Calculated properties

low-cristobalite SiO2(101) (single-silanol coverage: 4.9 nm⁻²), gain peak (mostly the scissor of CH2 bonded to two C; the lower in wavenumber of 2 such) in the infrared difference spectrum (after less before, reacting groups only, field normal to the surface, 20 cm-1 line width) of the step O-H* + Ir(EtCp)(cod) → O-Ir(cod)* + EtCpH (cod = 1,5-cyclooctadiene), 1.6 nm² supercell by r2SCAN+rVV10 (remark: such values missed their lab check in r2SCAN+rVV10; the product may have lower forms) → harmonic wavenumber 1452 cm^-1